Simulation summary

Sc4HfRu (P4/mmm)
functional: r²SCAN
DOS within ~0.2 eV of EF: 0.924 states/eV per atom

MgAg3Ga3 (R-3m), (11-20) surface, 8.3 Å film
functional: HSEsol
remark: doubtful: it includes the strain energy of another functional's geometry
surface formation energy: 0.9 J/m²

PbI2 (Cmc2_1)
functional: BEEF-vdW
calculated VBM–CBM gap: 2.5 eV
expt.: PbI2 (hexagonal, P-3m1): band gap = 2.3 eV (300 K, direct)

BaPt4Al4, thin (101)-oriented layer, approximately 8 Å thick, indexed in the unit cell of the ordered structure
functional: PBEsol
lattice parameter along the a axis: 6.590 Å
b: 6.590 Å
average nearest-neighbor distance: 2.509 Å
thickness between the outermost atoms: 7.002 Å

MgLi3 (Pm-3m)
functional: PBEsol
DOS within ~0.4 eV of EF: 0.432 states/eV per atom

Pd2AgZn6 (P-62m), (10-10) face, 19.2 Å thin film
functional: HSE06
calculated VBM–CBM gap: 0.0 eV

Ca2Cu2AsSb (P-6m2), neutral arsenic vacancy, supercell size: 24 atoms
functional: r²SCAN
average outward displacement of the defect's nearest neighbors: 0.103 Å
maximum atomic displacement in the host lattice: 0.103 Å

In6N2P3Sb (Pm), neutral indium antisite on the phosphorus site (site 1 of 3), relative to the pure elements, supercell of 24 atoms
functional: MACE-MPA-0 (machine-learned potential)
E_f: 1.8 eV